r2SCAN with HSE06 band edges gives the C_{i} defect in polar orthorhombic zirconium dioxide (remark: a lower state may be missing; the host's gap may be too narrow) a transition level ε(-/2-) measured from the VBM of 3.71 eV and a transition level ε(-/2-) measured down from the CBM of 1.79 eV.
ωB97M-V/SMD//B3LYP-D4 with no outer waters predicts that the aqueous equilibrium [Si(H3SiO4)(OH)3] + H4SiO4 ⇌ [Si(H3SiO4)2(OH)2] + H2O (ligand, in any protonation state: silicate) (remark: not checked against measurements, and ωB97M-V/SMD's mean absolute error on binding constants is 8.1 log units) has a decimal logarithm of the equilibrium constant K at 25 °C of 1.1 and a standard reaction Gibbs energy at 25 °C of -6.1 kJ/mol.